DFT results

Calculations on Ta substituting for Zr in Zr4Ru7Si6 in Im-3m (1 in 8) with HSEsol yield an electronic DOS in a window of about ±0.4 eV centered on the Fermi energy of 0.394 states/eV per atom.

Calculations on substitutional As on the Si site in Mn$_{2}$IrSi in F$\bar{4}$3m (site fraction 1/8) with DFT (PBEsol) yield an electronic DOS in a window of about ±0.4 eV centered on the Fermi energy of 0.664 states/eV per atom, a near-E$_{F}$ spin polarization of 81.10 %, a total magnetization of the cell of 24.99 μB and a maximum spin magnetic moment on a single atom of 2.981 μB.

Calculations on Cu$_{3}$ZnAl$_{2}$ in Imma with vdW-DF2 yield an electronic DOS in a window of about ±0.4 eV centered on the Fermi energy of 0.204 states/eV per atom.

Calculations on Fe$_{2}$Pt$_{4}$Ni$_{3}$ in C2/m with DFT (r2SCAN) yield an electronic DOS in a window of about ±0.4 eV centered on the Fermi energy of 0.773 states/eV per atom, a near-E$_{F}$ spin polarization of -58.24 % and a maximum spin magnetic moment on a single atom of 3.287 μB.

With DFT (r2SCAN), we obtain for a neutral La vacancy (18-fold site) in LaPdNi$_{3}$B in P6/mmm (periodic cell with 36 atoms) an electronic DOS in a window of about ±0.4 eV centered on the Fermi energy of 0.376 states/eV per atom.

With TASK, we obtain for a neutral Si vacancy (5-fold site) in YIrPtSi$_{2}$ in P4/nmm (periodic cell with 40 atoms) an electronic DOS in a window of about ±0.4 eV centered on the Fermi energy of 0.289 states/eV per atom.

With DFT (PBEsol), we obtain for FeMo$_{5}$Co in Amm2 an electronic DOS in a window of about ±0.4 eV centered on the Fermi energy of 1.102 states/eV per atom, a near-E$_{F}$ spin polarization of -1.85 % and a maximum spin magnetic moment on a single atom of 2.141 μB.

With DFT-LDA, we obtain for D019 MoCo$_{3}$ an electronic DOS in a window of about ±0.4 eV centered on the Fermi energy of 0.932 states/eV per atom, a near-E$_{F}$ spin polarization of -2.37 % and a maximum spin magnetic moment on a single atom of 0.248 μB.

Calculations on Zr$_{3}$TaS$_{8}$ in R$\bar{3}$m with rVV10 yield an electronic DOS in a window of about ±0.4 eV centered on the Fermi energy of 0.340 states/eV per atom.

With MS0, we obtain for Zr substituting for Ti in HfTi2B4 in Immm (1 in 10) an electronic DOS in a window of about ±0.4 eV centered on the Fermi energy of 0.342 states/eV per atom.

Calculations on Au substituting for Ag in Y2PdAg in Fm-3m (1 in 8) with DFT (PBEsol) yield an electronic DOS in a window of about ±0.4 eV centered on the Fermi energy of 0.716 states/eV per atom.

With LAK, we obtain for Co$_{3}$Ni$_{4}$Al$_{7}$ in P4mm (remark: doubtful: a missing or small moment may come from starting with too little spin, or none) an electronic DOS in a window of about ±0.4 eV centered on the Fermi energy of 0.469 states/eV per atom.

Calculations on a neutral Sc vacancy in ScRh$_{3}$B$_{4}$ in P6$_{3}$/m (periodic cell with 32 atoms) with DFT (r2SCAN) yield an electronic DOS in a window of about ±0.4 eV centered on the Fermi energy of 0.258 states/eV per atom.

Calculations on a neutral N-on-As antisite in Ga$_{3}$AlN$_{3}$As in Cm (periodic cell with 32 atoms) with DFT (PBEsol) yield an electronic DOS in a window of about ±0.4 eV centered on the Fermi energy of 0.046 states/eV per atom.

With DFT (r2SCAN), we obtain for a neutral Al vacancy in Ca$_{5}$Ag$_{2}$Al in Fmmm (periodic cell with 32 atoms) an electronic DOS in a window of about ±0.4 eV centered on the Fermi energy of 0.670 states/eV per atom.

With DFT-LDA, we obtain for a neutral Ge vacancy (next to 4 Si) in Ge$_{3}$Si$_{4}$C$_{3}$ in Cm (periodic cell with 30 atoms) an electronic DOS in a window of about ±0.4 eV centered on the Fermi energy of 0.170 states/eV per atom.

Calculations on a neutral Pd-on-Au antisite in Fe$_{2}$Pd$_{5}$Au in Pbam (periodic cell with 32 atoms) with DFT (r2SCAN) yield an electronic DOS in a window of about ±0.4 eV centered on the Fermi energy of 0.733 states/eV per atom, a near-E$_{F}$ spin polarization of -56.27 %, a total magnetization of the cell of 34.71 μB and a maximum spin magnetic moment on a single atom of 3.609 μB.

With r²SCAN+rVV10, we obtain for substitutional Zn on the Al site in Mg$_{3}$Ag$_{4}$Al in R$\bar{3}$m (site fraction 1/4) an electronic DOS in a window of about ±0.4 eV centered on the Fermi energy of 0.256 states/eV per atom.

Calculations on YbPd2 in Fd-3m with SCAN yield an electronic DOS in a window of about ±0.4 eV centered on the Fermi energy of 0.497 states/eV per atom.

With hybrid DFT (HSE06), we obtain for a neutral Pt vacancy (site 1 of 4) in Sr3YPt8 in Cm (36-atom cell) an electronic DOS in a window of about ±0.4 eV centered on the Fermi energy of 0.483 states/eV per atom.

Calculations on substitutional Re on the Co site in L12 TaCo$_{3}$ (site fraction 1/24) with DFT (r2SCAN) (remark: doubtful: a missing or small moment may come from starting with too little spin, or none) yield an electronic DOS in a window of about ±0.4 eV centered on the Fermi energy of 0.836 states/eV per atom.

Calculations on Ca$_{2}$Rh$_{3}$As in R$\bar{3}$m with r²SCAN+SOC yield an electronic DOS in a window of about ±0.4 eV centered on the Fermi energy of 0.512 states/eV per atom.

Calculations on Sc$_{4}$AsS$_{4}$ in I4/m with DFT (r2SCAN) yield an electronic DOS in a window of about ±0.4 eV centered on the Fermi energy of 0.298 states/eV per atom.

With DFT (PBEsol), we obtain for substitutional Au on the Pd site (site 3 of 5) in Pd$_{2}$CuSn in Pmmm (with 12.5% gold) an electronic DOS in a window of about ±0.4 eV centered on the Fermi energy of 0.465 states/eV per atom.

Calculations on substitutional Ga on the Ge site in Mo$_{2}$GeSi$_{3}$ in P4mm (site fraction 1/4) with DFT (PBEsol) yield an electronic DOS in a window of about ±0.4 eV centered on the Fermi energy of 0.222 states/eV per atom.

With DFT (PBEsol), we obtain for In$_{2}$Ga$_{2}$N$_{3}$As in R3m an electronic DOS in a window of about ±0.4 eV centered on the Fermi energy of 0.078 states/eV per atom.

Calculations on a neutral interstitial O atom in BaMg$_{2}$AgIn in I4mm (periodic cell with 45 atoms) with HISS yield an electronic DOS in a window of about ±0.4 eV centered on the Fermi energy of 0.562 states/eV per atom.

With vdW-DF3-opt2, we obtain for a neutral Cu vacancy (next to 8 Au, 2 Cu and 2 Ni) in NiAu$_{4}$Cu$_{3}$ in Pmmm (periodic cell with 32 atoms) an electronic DOS in a window of about ±0.4 eV centered on the Fermi energy of 0.523 states/eV per atom.

With r²SCAN+rVV10, we obtain for Ta3Mo8 in C2/m an electronic DOS in a window of about ±0.4 eV centered on the Fermi energy of 0.463 states/eV per atom.

Calculations on a neutral Pd vacancy in IrPt$_{6}$Pd in P4/mmm (periodic cell with 32 atoms) with WC yield an electronic DOS in a window of about ±0.4 eV centered on the Fermi energy of 1.477 states/eV per atom.

With hybrid DFT (HSE06), we obtain for a neutral Pt vacancy in PtPd$_{3}$In$_{4}$ in R3 (periodic cell with 32 atoms) (remark: doubtful) an electronic DOS in a window of about ±0.4 eV centered on the Fermi energy of 0.244 states/eV per atom.

With hybrid DFT (HSE06), we obtain for a neutral Cu vacancy in BaCu2Al3 in P6/mmm (36-atom cell) an electronic DOS in a window of about ±0.4 eV centered on the Fermi energy of 0.323 states/eV per atom.